Calculated properties

Within DD-PBE0 on HSE06 geometries, the Ge_N defect in 2H-AlN (charge +2, spin 3/2, about C3v symmetry, nucleus: Al with 4 N at 1.85 to 1.94 Å and 1 Al at 2.61 Å, 4.63 Å from the atom with the most spin, mean of 3 alike) (remark: the sign means little, as η is near 1) is found to have a quadrupole coupling eQVzz/h of ²⁷Al of -7.88 MHz.
The Al_i defect in α-Al2O3 (charge +2, spin 1/2, about C3 symmetry, nucleus: Al with 3 O at 1.77 Å and 1 Al at 2.25 Å, with the most spin) was studied in PBEsol on HSE06 geometries (remark: this charge is never the stable one), where its quadrupole coupling eQVzz/h of ²⁷Al equals -15.3 MHz and its net spin on the atom (in its Voronoi cell) equals 0.314 electrons.